Simulation summary

When 2H-silicon carbide is calculated with GW (G0W0@r2SCAN), the theoretical direct band gap is 5.40 eV, the quasiparticle residue at the top of the valence band is 0.80 and the renormalisation factor Z at the conduction-band minimum is 0.83. Experimentally, SiC (cubic, F-43m) has a smallest direct gap of 6.0 eV (300 K).
We ran r2SCAN on K2SeCl2F4 (#139) and found that its theoretical direct band gap is 3.03 eV.
When Ac2PbBr2 (#166) is calculated with r2SCAN+rVV10, the theoretical direct band gap is 0.72 eV and the bandgap calculated with spin–orbit coupling (SOC) is 0.23 eV.
We ran HSE06 on VKBrCl4 (#12) and found that its theoretical direct band gap is 2.35 eV.